| crystal | case | theory | remark | std dev of initial-state ΔBE(Zn 1s) over atomic sites [eV] | most negative deviation of the initial-state zinc 1s binding energy from its mean [eV] | most positive initial-state Zn 1s chemical shift from the average binding energy of these zinc atoms [eV] |
|---|---|---|---|---|---|---|
| amorphous In-Zn oxide (In:Zn = 1:1) | 36 Zn atoms, defect-free, quenched sample 6 | r²SCAN | not checked against measurements; a learned potential made the glass | 0.28 | -0.49 | 0.67 |